Computed values

[PET-OMat-S (machine-learned potential)] (112̄0)-oriented rhombohedral intermetallic Ag₄Al₃ surface (R3̄m, #166), 7.2 Å slab: surface energy σ = 0.88 J/m2
[HSE06] hexagonal indium aluminum arsenide (In₂AlAs₃) (P6₃mc, #186), (101̄0) surface plane, 10.9 Å slab: surface energy σ = 0.50 J/m2
[GGA-PBEsol] Ag2O3 (Fdd2), (110) surface, 12.1 Å film: surface energy σ = 1.46 J/m2
[SevenNet-l3i5 (machine-learned potential)] Ti2C (Pnma), (100) surface, 9.9 Å film: surface energy σ = 2.03 J/m2